DFT results

Formula	Case	Functional	Remark	Change in adsorption energy from the clean surface (positive if weaker) [eV]
MoO2(acac)2 adsorbed on Mo(110) precovered with 9.1 O per nm²	1.75 nm² cell, acac: acetylacetonate	rev-vdW-DF2	this method missed its lab check on clean surfaces; an adsorbed state may be short-lived	0.89
Ir(C2H4)2Cp adsorbed on Ir(111) precovered with 3.7 NH per nm²	1.61 nm² cell	r2SCAN+rVV10//rev-vdW-DF2	the same calculation in rev-vdW-DF2 missed its lab check on clean surfaces; the layer has a lower arrangement that the search missed; the search may have missed a lower arrangement of the layer; it binds differently on the clean surface	0.25
CHOH adsorbed on Ru(0001) precovered with 3.1 Me-amd per nm²	1.59 nm² cell, Me-amd: N,N'-dimethylacetamidinate	r2SCAN+rVV10//rev-vdW-DF2	the same calculation in rev-vdW-DF2 missed its lab check on clean surfaces; an adsorbed state may be short-lived; the clean surface's cell may differ in width	0.26
CH3CH2I(ads) on Rh(111) with an initial acetylacetonate coverage of 1.9 per nm²	1.57 nm² cell, acac: acetylacetonate	r2SCAN+rVV10//rev-vdW-DF2	the same calculation in rev-vdW-DF2 missed its lab check on clean surfaces; the slab's lower magnetic state isn't used; the clean surface's cell may differ in width	0.22
SiH3SiH2 on Si-terminated TaSi2(10-12) with a preadsorbed CH3 density of 7.9 × 10¹⁴ cm⁻²	slab area 1.53 × 10⁻¹⁴ cm² per cell	r2SCAN+rVV10//rev-vdW-DF2	the same calculation in rev-vdW-DF2 missed its lab check on clean surfaces; the surface itself rearranges; the layer rearranges into a higher form than its reference, and a lower one may exist; an adsorbed state may be short-lived; the layer has a lower arrangement that the search missed; the clean surface was searched harder than the layer	0.79
SiH3CH3 on the Si-terminated CoSi2(111) surface bearing 1.3 N,N′-diisopropylacetamidinate ligands per nm²	1.49 nm² cell, iPr-amd: N,N'-diisopropylacetamidinate	RPBE//rev-vdW-DF2	the same calculation in rev-vdW-DF2 missed its lab check on clean surfaces; the clean surface's cell may differ in width	0.03
SiH2Cl2 adsorbed on the Co/Si-terminated (100) surface of CoSi at an acetylacetonate precoverage of 2.6 nm⁻²	1.56 nm² cell, acac: acetylacetonate	RPBE//rev-vdW-DF2	the same calculation in rev-vdW-DF2 missed its lab check on clean surfaces; it may split as it lands; an adsorbed state may be short-lived; the clean surface's cell may differ in width; it binds differently on the clean surface	0.88
Ni(CH2CHCH2)2 on NiSi2(111) with Si termination and an Ni precoverage of 15.6 per nm²	slab area 1.15 × 10⁻¹⁴ cm² per cell	RPBE//rev-vdW-DF2	the same calculation in rev-vdW-DF2 missed its lab check on clean surfaces; an adsorbed state may be short-lived; it binds differently on the clean surface	0.84
NbBr5 on Si-terminated NbSi2(10-12) with a preadsorbed CH3 density of 6.5 × 10¹⁴ cm⁻²	slab area 1.53 × 10⁻¹⁴ cm² per cell	RPBE//rev-vdW-DF2	the same calculation in rev-vdW-DF2 missed its lab check on clean surfaces; the surface itself rearranges; includes a transfer of charge that depends on the cell, and is probably overstated; it may split as it lands; an adsorbed state may be short-lived; may include a further rebuilding of the surface; it binds differently on the clean surface	1.01
AlH3(N(CH3)3) adsorbed on Al-terminated θ-CuAl2(001) precovered with 1.1 iPr-amd per nm²	1.83 nm² cell, iPr-amd: N,N'-diisopropylacetamidinate	optB88-vdW//rev-vdW-DF2	the same calculation in rev-vdW-DF2 missed its lab check on clean surfaces; the clean surface's cell may differ in width	0.27
SiH2Cl on Si-terminated tetragonal MoSi2(112) with 16.9 preadsorbed F atoms per nm²	slab area 1.24 × 10⁻¹⁴ cm² per cell	r2SCAN+rVV10//rev-vdW-DF2	the same calculation in rev-vdW-DF2 missed its lab check on clean surfaces; the surface itself rearranges; the layer rearranges into a higher form than its reference, and a lower one may exist; an adsorbed state may be short-lived; the layer has a lower arrangement that the search missed; may include a further rebuilding of the surface	1.65
SiH3 adsorbed on Si-terminated tetragonal WSi2(112) precovered with 4.8 CH3 per nm²	slab area 1.24 × 10⁻¹⁴ cm² per cell	r2SCAN+rVV10//rev-vdW-DF2	the same calculation in rev-vdW-DF2 missed its lab check on clean surfaces; an adsorbed state may be short-lived	0.73
Ni(CH2CHCH2)Cp adsorbed on Ni/Si-terminated NiSi(111) precovered with 1.7 CH2CHCH2 per nm²	slab area 1.16 × 10⁻¹⁴ cm² per cell	optB88-vdW//rev-vdW-DF2	the same calculation in rev-vdW-DF2 missed its lab check on clean surfaces; it binds differently on the clean surface	0.03
SiHI2 adsorbed on silicon-terminated IrSi(011) (lattice axes b < a < c) with a precoverage of 5.1 F per nm²	slab area 1.57 × 10⁻¹⁴ cm² per cell	optB88-vdW//rev-vdW-DF2	the same calculation in rev-vdW-DF2 missed its lab check on clean surfaces; an adsorbed state may be short-lived	0.07
Ti(N(CH3)2)2Cl2 adsorbed on Si-terminated C54-TiSi2(111) precovered with 8.8 Si per nm²	slab area 1.82 × 10⁻¹⁴ cm² per cell	RPBE//rev-vdW-DF2	the same calculation in rev-vdW-DF2 missed its lab check on clean surfaces; the search may have missed a lower arrangement of the layer; the clean surface's cell may differ in width; it binds differently on the clean surface	0.29